DFT results

- HoTmGeBr2 in P3m1: r2SCAN+rVV10 formation enthalpy -1.67 eV atom⁻¹
- CaMnIrGe2 in I-4m2, (103) surface, ending in half a plane of Mn over Ir: r2SCAN vacuum work function 3.75 eV
- Fe3Al2Si3(10-1) in P-1, triclinic, outermost layer FeAl, subsurface Si: r2SCAN γ_surf 2.04 J m⁻²
- Ca3Ge2P4 in P21/c, monoclinic, C substituting for P (CP), on the 4e position, fractional coordinates 0.04, 0.69, 0.22: r2SCAN with HSE06 band edges (remark: further charges may be stable) N_unpaired (q = 0) 1, N_unpaired (q = -1) 0.00
- BaCu2Ge2O7(100) in Pnma, orthorhombic, outermost layer O, subsurface BaGe2, 2 O and 4 O: r2SCAN O surface-atom displacement along the outward normal, referenced to the slab center -0.18 Å
- scheelite-type HfGeO4, self-trapped electron polaron: r2SCAN trapping energy 0.56 eV, energy level below the conduction band minimum 2.04 eV, lattice deformation energy 1.48 eV, hopping activation energy E_a 0.48 eV
- Ru2P(100) in Pnma, orthorhombic, outermost layer half a layer of P, subsurface Ru: r2SCAN vacuum work function 4.81 eV
- La2Ti3O9(31-1) in C2/m, monoclinic, outermost layer Ti3O6, subsurface La2O3, from the bulk band edges: r2SCAN electron affinity (EA) 4.14 eV
- LaY3O6 in Ia-3, neutral O vacancy, O-rich: r2SCAN E_form 6.92 eV
- ordered CdSe0.25S0.75 in R3m, rhombohedral, F substituting for Se (FSe), growth conditions most conducive to defect formation: r2SCAN+rVV10 with HSE06 band edges formation energy at the VBM for charge state +1 -0.37 eV, formation energy at the VBM for charge state -1 2.79 eV
- Nb2O5 in P1, triclinic, C substituting for O (CO), crystallographic site 1a located at 0.44, 0.32, 0.56: r2SCAN with HSE06 band edges N_unpaired (q = +2) 0.00, N_unpaired (q = +1) 1, N_unpaired (q = 0) 0.00, N_unpaired (q = -1) 1, N_unpaired (q = -2) 0.00
- H-type La2Si2O7(010), outermost layer O, subsurface SiO: r2SCAN O surface-atom displacement along the outward normal, referenced to the slab center 0.24 Å
- Y2CuFeO6 in P21/c, (11-3) surface, ending in O over 3 O: r2SCAN+U γ_surf 1.44 J m⁻²
- ordered Sr0.75Ca0.25HfO3 in Pm, monoclinic, La substituting for Sr (LaSr), 1a site, fractional coordinates 0.48, 0, 0.51, growth limit where the defect forms most readily: r2SCAN with HSE06 band edges (remark: further charges may be stable) formation energy at the VBM for charge state +1 -4.81 eV
- beta-Si3N4 in P63/m, hexagonal, antisite Si on the N sublattice paired with interstitial O (Si_{N}–O_{i}): HSE06 (remark: Si_N–O_i can rearrange into a lower defect) charge-state transition level (-/3-) referenced to the VBM 4.87 eV, charge-state transition level (-/3-) under the CBM 0.91 eV
- MgMnGa2O6(11-20) in R3, rhombohedral, outermost layer O, subsurface O and O, from the bulk band edges: r2SCAN+U IP 7.61 eV
- MgCd3O4 in P-43m, Li on Cd's site, in the growth that favours it most: r2SCAN with HSE06 band edges formation energy at the VBM for charge state +1 1.47 eV, formation energy at the VBM for charge state 0 1.83 eV, formation energy at the VBM for charge state -1 2.43 eV
- ZnBe2S3 in Fdd2, Cr on Zn's site, in the growth that favours it most: r2SCAN with HSE06 band edges formation energy at the VBM for charge state +2 -0.53 eV, formation energy at the VBM for charge state +1 -0.24 eV, formation energy at the VBM for charge state 0 1.04 eV, formation energy at the VBM for charge state -1 3.79 eV
- monoclinic Ga2O3, C substituting for O paired with Li substituting for Ga (CO–LiGa): HSE06 total magnetization for charge state q = +2 0 μB
- SrSF in Cmce, orthorhombic, interstitial H (H_{i}): r2SCAN with HSE06 band edges photoluminescence linewidth at 300 K for recombination of a conduction-band electron with the defect in charge state 0 0.42 eV
- BaSr3O4 in Cmmm, Sr vacancy, site 4f at 0.25 0.25 0.5: r2SCAN with HSE06 band edges (remark: further charges may be stable) charge-state transition level (-/2-) referenced to the VBM 1.07 eV, charge-state transition level (-/2-) under the CBM 3.10 eV
- ordered W0.5Mo0.5O3 in Amm2, orthorhombic, vacant O site (VO), on the 4e position, fractional coordinates 0.5, 0.24, 0.34: r2SCAN with HSE06 band edges (remark: further charges may be stable) N_unpaired (q = +2) 0.00, N_unpaired (q = +1) 1
- K3Na2SnP3 in Cmce, orthorhombic, Ba substituting for K (BaK), 8f site at (0, 0.24, 0.18), most favorable growth conditions for the defect: r2SCAN+rVV10 with HSE06 band edges (remark: further charges may be stable) ΔH_f (E_F = E_VBM + E_g/2) 0.10 eV
- Ga27As26N in P1, N vacancy: r2SCAN with HSE06 band edges photoluminescence linewidth at 300 K for recombination of a conduction-band electron with the defect in charge state 0 0.30 eV
- TiP2O6F2(0001) in P-3, trigonal, outermost layer F, subsurface P, from the bulk band edges: r2SCAN+rVV10 electron affinity (EA) 5.14 eV
- LaCrSe3(100) in Pnma, orthorhombic, outermost layer Se, subsurface La: r2SCAN local magnetic moment of the topmost Cr atoms 2.96 μB
- Zn2SnO4(111) in Cmmm, orthorhombic, outermost layer 2 O, subsurface Zn, from the bulk band edges: r2SCAN IP 6.43 eV; vs experiment: Zn2SnO4 (Fd-3m): ionisation energy 7.94 eV
- Sr2PtSbO6(20-1) in C2/m, monoclinic, outermost layer half a layer of O, subsurface half a layer of Sb, half a layer of O and Sr: r2SCAN γ_surf 1.10 J m⁻²
- 4H-SiC, S substituting for C paired with the C self-interstitial (S_{C}–C_{i}): HSE06 (remark: S_C–C_i(-1) has rearranged away from the named sites; shallow levels aren't counted) most negative stable charge state -1 e
- ordered Al2CSe0.5S0.5(110) in I-4, tetragonal, outermost layer Al, subsurface CSe, from the bulk band edges: r2SCAN IP 5.95 eV
- InxAl1−xSb (x = 0.489) in F-43m, cubic, chemically disordered alloy: r2SCAN+rVV10 mean nearest-neighbour In–Sb distance 2.81 Å, mean nearest-neighbour Al–Sb distance 2.68 Å
- LuSeCl in Pmmn: r2SCAN+rVV10 exfoliation energy normalised by in-plane area 14.1 meV/Å², exfoliation energy 51 meV/atom, monolayer ionization energy 6.39 eV, single-layer electron affinity 3.73 eV